Computed values

optB86b-vdW predicts that Cd6B2C3O3 [Pmm2] has an electronic density of states near the Fermi level (within about 0.4 eV) of 0.195 states/eV per atom. LDA predicts that trigonal Ga2NI [#156] has an electronic density of states near the Fermi level (within about 0.4 eV) of 0.300 states/eV per atom. PBEsol gives tetragonal ruthenium metal [#139] an electronic density of states near the Fermi level (within about 0.4 eV) of 1.992 states/eV per atom. GFN1-xTB (tight binding) gives trigonal Ge11C [#156] ((0001) biaxial strain, ε = +1.6%) an electronic density of states near the Fermi level (within about 0.4 eV) of 0.156 states/eV per atom, a ΔE vs. the undeformed cell of 5.468 meV atom⁻¹ and a mean in-plane normal stress in the tension-positive convention of 2.283 GPa.